Simulation summary

r2SCAN run on rock-salt BaTe [Fm-3m], +1.5% biaxial strain in the (001) plane finished: computed minimum direct band gap = 2.378 eV